DFT results

DFT-r2SCAN gives B3Al5As3P5 in R3m a hole conductivity effective mass (directional harmonic mean) of 0.385 m_0.
SCAN+rVV10 gives Fe4CoSn2 in R-3m (at 6 GPa) a magnetic moment of 1.64 μ_B/atom.